Computed values

Crystal & Case & Method & E(0/+) - E$_{VBM}$ [eV] & Donor ionization energy (0/+) [eV] \\
\hline
kawazulite (Bi$_2$Te$_2$Se) & F substitutional on Se (F$_{Se}$) & r2SCAN+rVV10 with HSE06 band edges & 0.70 & 0.00 \\